At the DFT-LDA level, a neutral Mg interstitial in CaMg2S3 (P-3m1, trigonal) (24-atom supercell) shows a computed largest energy gap near the Fermi level of 2.352 eV and a computed HOMO-LUMO gap of 0.000 eV.